Crystal & Symmetry & Case & Functional & Remark & Result \\
\hline
low-density amorphous SiO$_2$ & - & one CH4 molecule, at rest in the deepest energy well of a single cell, centered 3.2 Å from the closest atom of the undisturbed matrix, with a closest contact of 2.68 Å between H and O & r2SCAN+rVV10 & the glass is a bond-switching model & 7th highest harmonic normal-mode frequency of the gas species with the glass network fixed 1320 cm^-1; 8th highest harmonic normal-mode frequency of the gas species with the glass network fixed 1320 cm^-1; 9th highest harmonic normal-mode frequency of the gas species with the glass network fixed 1300 cm^-1; 10th highest harmonic normal-mode frequency of the gas species with the glass network fixed 230 cm^-1; 11th highest harmonic normal-mode frequency of the gas species with the glass network fixed 220 cm^-1; 12th highest harmonic normal-mode frequency of the gas species with the glass network fixed 140 cm^-1 \\
wurtzite GaN & P63mc & Mo on Ga's site, net spin 1 μB at charge +2 and 2 μB at charge +1 & r2SCAN meta-GGA & such energies were too low in their lab check & classical (Franck-Condon) emission energy for radiative electron capture at charge +2 0.97 eV; vertical optical ionization energy, electron to the conduction band, initial charge state +1 2.10 eV; vertical luminescence energy for valence-band hole capture, initial defect charge +1 0.26 eV; E$_{opt}$ (vertical), hole photoionization to the valence band from charge +2 1.40 eV \\
cyclo[CH2CH2CHCHCH] adsorbed on Ru(10-11) & - & - & rev-vdW-DF2 & - & d$_{min}$(C–Ru), adsorbate C to surface Ru 2.15 Å; d$_{min}$(H–Ru), adsorbate H to surface Ru 1.85 Å; longest carbon-carbon bond length in the adsorbate 1.54 Å; r(C–H) within the adsorbate 1.20 Å \\
cubic Cu & Fm$\bar{3}$m & Cl at a substitutional site & LAK + defect scattering theory & - & residual resistivity per atomic percent in the dilute limit 8.68 μΩ cm per at.% \\
SiN:H (amorphous, H content 20 at.%, model Si$_{44}$N$_{62}$H$_{26}$) & - & reaction Si-N + NH3 → Si-NH2 + H-N of one molecule with one Si-N bond, one bond chosen as representative, 1.72 Å long, coordination 4 N at the attacked Si and 3 Si at the leaving N, angles to the bond at that N 123° and 147° & PBE0-D3(BJ) on r2SCAN+rVV10 geometries & not checked against measurements; the glass is a bond-switching model & energy of the pre-reaction complex relative to the gas-phase molecule and the bare glass -0.31 eV \\
gaseous Hf(OEt)2⁺ & - & doublet, cation of: diethoxohafnium & ωB97X-D3(BJ) & - & vibrational zero-point energy 3.861 eV \\
SiBr$_4$ adsorbate on a hydroxylated monoclinic HfO$_2$($\bar{1}$11) surface with terminal and bridging OH coverages of 2.3 and 2.3 per nm², respectively & - & adsorbed as the whole molecule, 0.76 per square nanometre & ωB97M-V//r2SCAN+rVV10 & not checked against measurements; partly dissociated, with a bond stretched by over 18%; distant slab atoms move, so it may depend on the cell's size; at best metastable, as a reacted form is lower in r2SCAN+rVV10 & ΔE$_{ads}$ (negative means binding) -1.89 eV \\
gas-phase reaction SiCl3(CH2CH2CH3) + Si(NH2)4 → SiCl2(NH2)(CH2CH2CH3) + SiCl(NH2)3 & - & second reactant: a molecular model of an amino group; surface modeled: silicon nitride & r2SCAN-D4//ωB97X-D3(BJ) & not checked against measurements; part of the path wasn't followed, so the barrier may be higher & H(TS) − H(separated reactants) at 298 K on the singlet (S = 0) surface 68.4 kJ/mol \\